Computed values

We ran SevenNet-0 (machine-learned potential) on orthorhombic Co2RuGeSi2 (space group Amm2) (uniaxial [001] strain of -1%) and found that its ΔE vs. the undeformed cell is 0.411 meV/atom and its σ_uniaxial (tensile > 0) is -1.093 GPa.
We ran r²SCAN on orthorhombic SnCdCu2Te4 (space group Aem2) and found that its electronic density of states near the Fermi level (within about 0.4 eV) is 0.297 states/eV per atom, its polycrystalline shear modulus in the Voigt-Reuss-Hill approximation is 16.15 GPa, its Young's modulus (Voigt–Reuss–Hill average) is 43.37 GPa, its Voigt-Reuss-Hill Poisson ratio ν_VRH is 0.343, its longitudinal wave speed cL in a polycrystal is 3.374 km s⁻¹ and its isotropic aggregate VS is 1.651 km s⁻¹.
When HfZrVN2 (space group Cm) is calculated with AM05 (remark: doubtful: it includes the strain energy of another functional's geometry), the ΔEf is -1.5 eV per atom.
When Bi2SO5 (space group P1) (at 7.5 GPa) is calculated with GGA-PBEsol, the cell volume per atom is 13 Å^3/atom.
When Nb2In (space group I4/mmm) is calculated with PBEsol+DMFT, the largest long-lived d-shell local moment in the paramagnetic state is 0.125 μB, the maximum instantaneous local moment of a d shell is 1.754 μB and the quasiparticle mass enhancement 1/Z is 1.129.
We ran GGA-PBEsol on orthorhombic Ni4RhFe (space group Amm2) and found that its calculated bandgap energy is 0.0 eV.
We ran HSE12s+SOC on tetragonal In4AuPd (space group P4/mmm) and found that its cell volume per atom is 23 Å^3/atom.
We ran HSE on tetragonal GaAlRe2Si2 (space group P4mm) and found that its calculated bandgap energy is 1.0 eV.
When cubic AlMn (space group Pm-3m) is calculated with HSE, the cell volume per atom is 15 Å^3/atom.
When trigonal CuCo7Ta3Mo (space group P3m1) is calculated with GGA-PBEsol, the electronic density of states near the Fermi level (within about 0.4 eV) is 1.393 states/eV per atom, the spin polarization near EF is -11.39 % and the highest spin magnetic moment among all atomic sites is 0.796 μB.
When Mn2Mo3Pt2Ni3 (space group P4/mmm) (+2% biaxial strain in the (110) plane) is calculated with MACE-MPA-0 (machine-learned potential), the ΔE vs. the undeformed cell is 8.362 meV/atom and the half-trace of the in-plane stress tensor (compression negative) is 4.604 GPa.
When Cs2IrF6 (space group Fm-3m) (+1% biaxial strain in the (111) plane) is calculated with vdW-DF-C09, the net magnetization is 0.1 μB per atom.
We ran GGA-PBEsol on monoclinic ZnNiLu2O6 (space group C2/m) and found that its calculated bandgap energy is 1.0 eV.
We ran HSE on hexagonal Bi2NiMn6 (space group P-62m) ((10-10) biaxial strain, ε∥ = -3%, ε⊥ = 0) and found that its net magnetization is 0.0 μB per atom.
We ran LAK on orthorhombic ZnFe2Hf2 (space group Immm) and found that its electronic density of states near the Fermi level (within about 0.2 eV) is 0.565 states/eV per atom.
When orthorhombic Ga2CoO6 (space group Pnnm) (ferromagnetic (001) planes stacked antiferromagnetically) is calculated with HSE, the calculated bandgap energy is 0.7 eV.